Crystal  System  Method  Remark  Shortest Cl–Ru distance between the molecule and the surface (Cl in the molecule, Ru in the surface) [Å]  Shortest Hf–Ru distance between the molecule and the surface (Hf in the molecule, Ru in the surface) [Å]  Height of the precursor Hf atom above the topmost heavy atom of the undisturbed layer [Å]  net Bader charge of the adsorbed molecule [e]
clean Ru(0001) surface  HfCl4 adsorbed on a full inhibitor layer of diethyl sulfide (bound by Et2S → C2H5S* + C2H5*; 2.5 per nm²), 1.57 nm² cell  r2SCAN+rVV10  the inhibitors move aside, over an unknown barrier  2.48  2.55  -1.9  -0.46